compound	method	remark	desorption rate constant at 200 °C, log10(k/s⁻¹)	desorption rate constant at 300 °C, log10(k/s⁻¹)	desorption rate constant at 400 °C, log10(k/s⁻¹)
TaF₃* on the N-terminated ε-TaN(101̄1) surface	detailed balance with unit sticking on rev-vdW-DF2	this method missed its lab check on binding energies	-33.4	-24.5	-18.3
CH3C(CH2)OH adsorbed on Ru(0001)	detailed balance with unit sticking on r²SCAN+rVV10//rev-vdW-DF2	the same calculation in rev-vdW-DF2 missed its lab check on binding energies	-1.7	1.7	4.1
Si-terminated C49-TiSi₂(021) slab (cell edges a < c < b) with adsorbed HCHO	detailed balance with unit sticking on rev-vdW-DF2	this method missed its lab check on binding energies; the surface itself rearranges	-1.8	1.5	3.9
PF3 adsorbed on Al/Ni-terminated NiAl(110)	detailed balance with unit sticking on rev-vdW-DF2	this method missed its lab check on binding energies	6.4	8.1	9.2